Simulation summary

Formula; Symmetry; Theory; Bulk elastic modulus [GPa]
V3Te2; I4/mmm, #139; r2SCAN+D3(BJ); 67
Nb5VMo2; C2; r2SCAN meta-GGA; 197
InSnTe3; P-31m; HSE06+D3(BJ); 33
Sn3Ge3SeS3Te2; Cm, #8; GGA-PBEsol; 39
In2Al3P5; I-4m2; GFN1-xTB (tight binding); 70
VWGe2Si2; C2/m, #12; PET-MAD-S 1.6 (machine-learned potential); 173
Al2BiPTe4; P2/m, #10; GGA-PBEsol; 55
Ca3SeTe2; Immm; GGA-PBEsol; 44
thortveitite-type indium pyrosilicate; -; GGA-PBEsol; 162
W2Si3C5; R3m, #160; PET-OMAD-S (machine-learned potential); 229
Mg2ThS4; Cmmm, #65; GGA-PBEsol; 48
Nb10GaGe; C2/m, #12; PET-MAD-S 1.6 (machine-learned potential); 142
Gd3CsNa2S6; C2/m, #12; GGA-PBEsol; 44
CsRbAu2Br2F4; Cm, #8; GGA-PBEsol; 9
Rb2PdF3Br; Amm2, #38; r2SCAN meta-GGA; 21
CaLaMg4; Immm; PET-OMat-S (machine-learned potential); 27